Formula; System; Method; Remark; Thermodynamic charge transition level ε(+1/0) referenced to the Si0.5Ge0.5 valence band maximum [eV]; Thermodynamic transition level (+1/0), energy below the conduction band edge of Si0.5Ge0.5 [eV]; +1/0 CTL referenced to the VBM of amorphous SiO2 [eV]; CTL (+1/0) depth below the a-SiO2 CBM [eV]; Thermodynamic charge transition level ε(0/-1) referenced to the Si0.5Ge0.5 valence band maximum [eV]; Thermodynamic transition level (0/-1), energy below the conduction band edge of Si0.5Ge0.5 [eV]
interstitial H near the interface of SiO2 on relaxed Si0.5Ge0.5(001); 0.3 Å into the Si0.5Ge0.5 from interface 1, 2 Si neighbours at charge +1, 1 Si at charge -1; HSE06 hybrid DFT; "one site in one model; a metastable level; this method missed its lab check"; 0.76; 0.17; 5.04; 2.43; 0.36; 0.57